compound  space group  case  functional  remark  result
W2N  I41/amd  randomly distributed substitutional H on N sites, concentration 19% on the nitrogen sublattice, 6.2 per 100 sites overall  DFT-PBEsol  -  typical H–H nearest-neighbor distance 3.93 Å; typical nearest-neighbor distance from H to N 2.91 Å; typical nearest-neighbor distance from H to W 1.99 Å; typical N–N nearest-neighbor distance 2.83 Å; typical nearest-neighbor distance from N to W 2.10 Å; typical W–W nearest-neighbor distance 2.73 Å
bare NiAl(110)  -  Cl atom (bonded to Zr, and to Al of the surface; one of 4 alike) of intact adsorbed ZrCl4, coverage 1.08 per nm²  RPBE ΔSCF on r2SCAN+rVV10 geometries  not checked against measurements  Cl 2p3/2 XPS chemical shift referenced to Cl bonded to Zr in the free ZrCl4 molecule after addition of the adsorbate-free surface's work function -2.53 eV
H-passivated Si(110)  -  reaction GeCl4(g) + H* → GeCl3* + HCl(g) (exchange with a surface group; the two bonds swap partners) at a surface Si atom, periodic cell with a 1.25 nm² cross section  transition-state theory on rev-vdW-DF2//r2SCAN+rVV10  not checked against measurements  common logarithm of the reaction rate in s⁻¹ per open site under 1 Torr of reactant gas at 400 °C -11.2; common logarithm of the reaction rate in s⁻¹ per open site under 1 Torr of reactant gas at 600 °C -8.0; common logarithm of the reaction rate in s⁻¹ per open site under 1 Torr of reactant gas at 800 °C -5.9; common logarithm of the reaction rate in s⁻¹ per open site under 1 Torr of reactant gas at 1000 °C -4.5; log10 k for the surface reaction of the adsorbed reactant (k in s⁻¹, 400 °C) -2.4; log10 k for the surface reaction of the adsorbed reactant (k in s⁻¹, 600 °C) 1.2
splitting of the germanium–hydrogen bond of Ge(SiH3)(OH)2–H (a cluster mimicking SiGe) by the HF2⁻ anion in water  -  microsolvated by 3 extra waters, 1 mol/L etchant, associative route  PBE0-D3(BJ)/SMD//B3LYP-D4  this method missed its lab check  complexation free energy at 25 °C (reactant complex minus separated reactants) 16.5 kJ mol⁻¹; G(TS1) − G(separated reactants) for Ge–F bond formation with H transfer at 25 °C 49.9 kJ mol⁻¹; G_rel of the intermediate (adduct, 25 °C, separated reactants as reference) 40.5 kJ mol⁻¹; ΔG(TS2, Ge–H cleavage + H transfer) vs. separated reactants at 25 °C 104.9 kJ mol⁻¹; ΔG(separated reactants → product complex) at 25 °C -5.1 kJ mol⁻¹